DFT results

- antiferroelectric lead zirconate, point defect Al$_{Pb}$, at the 4h position with 8 O nearest neighbours, average bond length 2.73 Å: r2SCAN nearest-neighbour Al–O distance, charge state -1 1.78 Å, off-center displacement of Al (charge state -1) 0.74 Å
- HZO (space group P$\bar{1}$, triclinic), point defect Al$_{i}$, alloy with ordered site occupancies: r2SCAN nearest-neighbour Al–O distance, charge state 0 1.86 Å, nearest-neighbour Al–O distance, charge state -1 1.93 Å
- rutile tin dioxide (space group P4$_2$/mnm, tetragonal), point defect Al$_{Sn}$: r2SCAN (remark: this charge state isn't settled) nearest-neighbour Al–O distance, charge state +3 1.74 Å, off-center displacement of Al (charge state +3) 0.65 Å